Computed values

Crystal & Symmetry & Case & Theory & Remark & Result \\
\hline
m-ZrO$_{2}$ & - & H–Al defect pair (H$_\text{i}$–Al$_\text{Zr}$), charge -1, spin 1/2, about C1 symmetry, nucleus: Zr with 7 O at 2.08 to 2.41 Å, with the most spin & hybrid DFT (HSE06) & hardly checked against measurements for such a metal; this charge is never the stable one; the orbital term is left out, and may be large; the isotropic part lacks core polarization & axial ⁹¹Zr hyperfine coupling b (A∥ = a + 2b) -10.6 MHz \\
single Ni adatom at a type-A step edge (square microfacet) of Re(0001) & - & - & transition-state theory on PBEsol with r2SCAN+rVV10's prefactor & the same calculation in r2SCAN+rVV10 missed its lab check on barriers & rate per path of hopping along the step's foot (25 °C) 0.00022 s⁻¹; rate per path of hopping along the step's foot (100 °C) 0.45 s⁻¹; rate per path of hopping along the step's foot (250 °C) 2700 s⁻¹; rate per path of hopping along the step's foot (400 °C) 330000 s⁻¹ \\
SiC & P6$_{3}$mc, No. 186 & W_Si at the Si core of the vacancy-type Frank partial dislocation, 4H polytype, b = 1/4[0001], line direction ⟨11-20⟩, fault plane (0001), lowest-energy core found, one defect every 12.3 Å along the line & dielectric-dependent r2SCAN hybrid on r2SCAN geometries & the same calculation in r2SCAN missed its lab check in Si & binding energy to the dislocation (positive if they attract, Fermi level at mid-gap, charge 0 at the core and +1 in the bulk) 1.74 eV \\
amorphous gallium zinc oxide with an atomic Ga:Zn ratio of 2:1 & - & O atom (bonded to 3 Ga at 1.89 to 2.08 Å), non-defective cell, melt-quench realization 7 & LAK on r2SCAN geometries & such values missed their lab check; a learned potential made the glass & quadrupole coupling C_Q of ¹⁷O 4.91 MHz \\
cubic La2O3 & Ia-3 & In on La's site, on the 8a site with 6 O neighbours at a mean 2.45 Å & hybrid DFT (HSE06) & r2SCAN misplaces the host's 4f levels; the carriers may be the host's own; a charge may not be stable; the host's gap may be too narrow & transition level above valence band (+2/0) 0.72 eV; transition level below conduction band (+2/0) 4.22 eV \\
conversion of HF and Sn(OH)$_{3}$(NHSnF$_{3}$) to SnF$_{4}$ and Sn(OH)$_{3}$(NH$_{2}$) in an aqueous medium & - & 1 M undissociated species in pure water, implicit solvent only & DLPNO-CCSD(T)/CBS//B3LYP-D4 plus ωB97M-V/SMD solvation & checked against only a few measurements; the continuum hydrates HF too weakly & Gibbs energy of reaction at 25 °C -1.8 kJ/mol \\
vacant O site in amorphous In–Ga oxide (In:Ga = 1:5) & - & averaged over sites & DD-PBE0 & a learned potential made the glass; not checked against measurements & transition level below conduction band (+2/0) 0.59 eV \\
otherwise H-covered Ge(001)-2×1 & - & reaction Ge2H6(g) → GeH3* + GeH3* (dissociative adsorption; GeH3 goes to the B atom and GeH3 to the Ge atom) at the two atoms of one dimer (bare Ge and bare B), 2.56 nm² cell & r2SCAN+rVV10 & other bonds change too; the product isn't quite the equation's & zero-point correction to the reaction energy (from the separated reactants to the product) 0.00 eV \\
trisilylamine adsorbed on Si(100)-(2×1), with one F on each dimer atom & - & non-dissociative adsorption, θ = 0.85 nm⁻² & ωB97M-V//r2SCAN+rVV10 & not checked against measurements; at best metastable, as a reacted form is lower in r2SCAN+rVV10 & adsorption energy (negative if bound) -0.60 eV \\
β-Si$_{3}$N$_{4}$(0001) slab terminated by 6.0 NH$_{2}$ and 6.0 NH per square nanometer of surface & - & Si atom (in C6H18N3Si; bonded to 3 N, and to N of the surface) of the adsorbed product of the step N-H* + SiH(NMe2)3 → N-Si(NMe2)3* + H2, surface concentration Γ = 0.67 nm⁻² & PBEsol ΔSCF on r2SCAN+rVV10 geometries & its lab check passed, but had no case like this; the product may have lower forms & core-level Si 2p3/2 binding energy (from the vacuum level of the adsorbate-free surface, calibrated to one measured line) 105.11 eV; core-level Si 2p3/2 binding-energy shift (relative to the substrate's own line) 0.56 eV \\
Al(111) with no preadsorbed species & - & band of the antisymmetric Al-O stretch of O bonded to three Al (mixed with the Al-O stretch of O bonded to Al and Mo; the higher in wavenumber of 2 such; one mode per cell) at the reacting site after the step MoO2Cl2 → MoOCl2* + O*, 1.1 nm² per periodic cell & DFT (PBEsol) & not checked against measurements; the product may have lower forms & infrared intensity (per cell, field normal to the surface) 0.5 km/mol \\
NaCl-type MgO supercell (16 f.u.) with 2 Ti and 4 Li substituting for Mg & - & lowest-energy ordering found, stress-free, C2/m symmetry, pseudocubic a ≤ b ≤ c, single-domain clamped crystal at 0 K & DFT (PBEsol) & the same calculation in r2SCAN+rVV10 missed its lab check; r2SCAN+rVV10 misses the rise in permittivity seen in real (Be,Mg)O films & mean static permittivity 15.7; static permittivity along a 15.3; static permittivity along b 15.3; static permittivity along c 16.5 \\